At the PBE+D3(BJ) level, ordered SnS1.6Se0.4 (P-3m1) shows an electron effective mass of 0.37 m_e.
At the PBEsol+D3(BJ) level, Ga5Al3P4As4 (R3m) (remark: doubtful) shows an electron effective mass of 0.12 m_e.
At the DFT-r2SCAN level, 3R-CuAlO2 shows an electron effective mass of 0.68 m_e.
According to LAK, Ga5AlN6 (Cm) has an electron effective mass of 0.22 m_e.
According to DFT-PBEsol, ZnS (P63mc) ((0001) in-plane biaxial strain of +2%, no out-of-plane cell relaxation) has an electron effective mass of 0.16 m_e. When unstrained ZnS (phase not stated) is measured, the electron mass is 0.28 m_e (300 K).
According to revPBE, Mg4SnSiO8 (P3m1) has an electron effective mass of 0.42 m_e.
At the DFT-r2SCAN level, TiGeSi2O8 (P3m1) (remark: doubtful) shows an electron effective mass of 4.88 m_e.
At the optB88-vdW level, ordered GeS0.75Se1.25 (C2) shows an electron effective mass of 0.63 m_e.